First-principles data

According to r2SCAN+rVV10, Li4RuH6 (P4/mnc) has a magnetic moment per atom of 0.0 Bohr magnetons per atom. According to HSE06+D3, monoclinic SiSe2 (P2_1/c) has a magnetic moment per atom of 0.0 Bohr magnetons per atom. At the r2SCAN level, SmRhIn (P-62m) (remark: 4f moments left out) shows a magnetic moment per atom of 0.0 Bohr magnetons per atom. At the r2SCAN+rVV10 level, Ca3PdAu2Sn3 (P-62m) shows a magnetic moment per atom of 0.0 Bohr magnetons per atom. According to r2SCANh, monoclinic LaCaBa2LiSi2N6 (Cc) has a magnetic moment per atom of 0.0 Bohr magnetons per atom. According to r2SCAN, orthorhombic tantalum silicide Ta5Si11 (C222) has a magnetic moment per atom of 0.0 Bohr magnetons per atom. According to r2SCAN, LiWP (P4/nmm) has a magnetic moment per atom of 0.0 Bohr magnetons per atom. According to r2SCAN+rVV10, monoclinic scandium tantalum oxide ScTaO4 (P2_1/c) has a magnetic moment per atom of 0.0 Bohr magnetons per atom. According to r2SCAN+rVV10, Cs2HgSnSe4 (C2/c) has a magnetic moment per atom of 0.0 Bohr magnetons per atom. When Fe3Al0.5Si0.5 (alloy, Fm-3m) is measured, the saturation moment per atom is 1.18 μB (spontaneous magnetisation at 300 K, vibrating sample magnetometer). According to r2SCAN, Fe6AlSi (Fm-3m) has a magnetic moment per atom of 1.8 Bohr magnetons per atom. According to optB86b-vdW, Nb3Si2Se6F6 (P321) has a magnetic moment per atom of 0.0 Bohr magnetons per atom. At the r2SCAN level, tetragonal calcium cadmium oxide Ca3CdO4 (I4/mmm) shows a magnetic moment per atom of 0.0 Bohr magnetons per atom. According to r2SCAN, rhombohedral strontium nickel boride Sr2Ni9B6 (R-3c) has a magnetic moment per atom of 0.0 Bohr magnetons per atom. At the r2SCAN level, orthorhombic potassium copper scandium sulfide KCuSc2S4 (Cmcm) shows a magnetic moment per atom of 0.0 Bohr magnetons per atom. At the r2SCAN level, Al2SiS (I-42d) shows a magnetic moment per atom of 0.0 Bohr magnetons per atom. At the HSE06 level, monoclinic iron tantalum oxide FeTaO4 (P2/c) shows a magnetic moment per atom of 0.0 Bohr magnetons per atom. At the r2SCAN level, V2B5 (R-3m) shows a magnetic moment per atom of 0.0 Bohr magnetons per atom. At the r2SCAN level, orthorhombic intermetallic MgNiIr (Cmcm) (remark: the magnetic order is undecided) shows a magnetic moment per atom of 0.0 Bohr magnetons per atom. According to r2SCAN, orthorhombic intermetallic Rh5Al3 (Cmmm) has a magnetic moment per atom of 0.0 Bohr magnetons per atom. At the r2SCAN+rVV10 level, tetragonal GaGe2As (I-42d) shows a magnetic moment per atom of 0.0 Bohr magnetons per atom. According to r2SCAN, tetragonal intermetallic NaCoGa6 (P4/mmm) has a magnetic moment per atom of 0.0 Bohr magnetons per atom. At the r2SCAN+rVV10 level, monoclinic BiKTeS (P2_1/c) shows a magnetic moment per atom of 0.0 Bohr magnetons per atom. In experiments on FeGe (P213), the saturation moment per atom is 0.5 μB (B20, bulk, field-saturated helimagnet). According to OFR2, B20 FeGe has a magnetic moment per atom of 0.5 Bohr magnetons per atom. At the r2SCAN level, B2 InLa shows a magnetic moment per atom of 0.0 Bohr magnetons per atom. According to r2SCAN+rVV10, triclinic KHTe2O6F2 (P-1) has a magnetic moment per atom of 0.0 Bohr magnetons per atom. According to r2SCAN+rVV10, tetragonal niobium gallium antimonide NbGaSb (P4/nmm) has a magnetic moment per atom of 0.0 Bohr magnetons per atom. According to r2SCAN, orthorhombic cadmium osmium oxide CdOsO4 (Cmmm) has a magnetic moment per atom of 0.0 Bohr magnetons per atom. According to r2SCAN, orthorhombic thallium scandium hafnium selenide TlScHfSe4 (Pnma) has a magnetic moment per atom of 0.0 Bohr magnetons per atom. At the r2SCAN+rVV10 level, chalcopyrite MgGeSb2 shows a magnetic moment per atom of 0.0 Bohr magnetons per atom. At the r2SCAN level, tetragonal strontium palladium silicide SrPd5Si (P4/mmm) shows a magnetic moment per atom of 0.0 Bohr magnetons per atom. At the r2SCAN+rVV10 level, LiBiTeO6 (P42nm) shows a magnetic moment per atom of 0.0 Bohr magnetons per atom. According to r2SCAN, trigonal intermetallic Pt3Au (P-3m1) (remark: the magnetic order is undecided) has a magnetic moment per atom of 0.2 Bohr magnetons per atom.